Calculated properties

1. Al₈Te₄Se₃S (P3m1, no. 156): PET-OMat-S+D3(BJ) (machine-learned potential) B_0 28 GPa
2. Sn₅Si₃ (P-43m, no. 215): PBEsol B_0 55 GPa
3. face-centered cubic titanium: PBE B_0 108 GPa; vs measured: Ti (P63/mmc): bulk modulus 105.1 GPa (isothermal)
4. CaHgC₂O₆ (R-3, no. 148): SevenNet-0 (machine-learned potential) B_0 76 GPa
5. CuNi2TeO6 (R3): MACE-MPA-0 (machine-learned potential) B_0 167 GPa
6. La2TiNbO7 (Ama2): MACE-MPA-0 (machine-learned potential) B_0 97 GPa
7. Zn6S2SeTe3 (Cm): SevenNet-0 (machine-learned potential) B_0 51 GPa
8. Ni₃Cu₃Sn₂ (Pm, no. 6): MACE-MPA-0 (machine-learned potential) B_0 131 GPa
9. GaAlPSb (Pmm2, no. 25): PW91 B_0 62 GPa
10. HgZnS2 (P3m1): SevenNet-0 (machine-learned potential) B_0 55 GPa
11. Nb₃TiO₈ (Cmmm, no. 65): PBE B_0 229 GPa
12. zinc telluride (P6₄22, no. 181): PET-OMat-S (machine-learned potential) B_0 47 GPa; vs measured: ZnTe (cubic ZnS type, F-43m): bulk modulus 51 GPa (mean cation polyhedral modulus, equals crystal's by symmetry)
13. MnCrGe₂ (Fm-3m, no. 225): MACE-MPA-0 (machine-learned potential) B_0 54 GPa
14. w-BN (P63mc): PET-OMAD-S (machine-learned potential) B_0 365 GPa; vs measured: bulk modulus 400 GPa (wurtzite, 300 K)
15. bcc tantalum: PBE B_0 196 GPa; vs measured: bulk modulus 194 GPa (isothermal, pressure derivative fixed from ultrasonics, diamond anvil cell XRD)
16. B2 ruthenium aluminide: PBEsol B_0 219 GPa; vs measured: bulk modulus 208 GPa
17. Mg₃CdO₄ (P2/m, no. 10), same cell size and shape as Mg₃ZnO₄: PBE B_0 208 GPa
18. Ga₅AlSbAs₅ (Pm, no. 6): GFN1-xTB (tight binding) B_0 58 GPa
19. B1 silver bromide: PBEsol B_0 52 GPa; vs measured: bulk modulus 40.6 GPa (rock salt, single crystal, from stiffness constants)
20. Mn₂CoNi (Pmmm, no. 47): MEAM (force field) B_0 173 GPa
21. In₅P₂As₂Sb (R3m, no. 160): SevenNet-0 (machine-learned potential) B_0 42 GPa
22. Ga₇AlSb₈ (Pmm2, no. 25): LDA B_0 56 GPa
23. HfW5N6 (P-31m): MACE-MPA-0 (machine-learned potential) B_0 438 GPa
24. half-Heusler ScNiSb: PBEsol B_0 113 GPa